monoclinic ZrO₂ [P2₁/c], defect pair of Mg at the Zr position and Ta at the Zr position, 0 charge state, S = 1/2, symmetry close to C1 by r²SCAN on HSE06 geometries (remark: this charge is never the stable one) -> N↑ − N↓ summed over all Mg atoms 0.00 electrons, N↑ − N↓ summed over all O atoms 1.04 electrons, N↑ − N↓ summed over all Ta atoms 0.00 electrons, N↑ − N↓ summed over all Zr atoms -0.03 electrons
MgO [Fm3̄m], Tc at the Mg position, S = 1 center, net charge +3, near-D4h geometry by PBEsol on HSE06 geometries -> N↑ − N↓ summed over all Mg atoms 0.04 electrons, N↑ − N↓ summed over all O atoms 0.54 electrons, N↑ − N↓ summed over all Tc atoms 1.42 electrons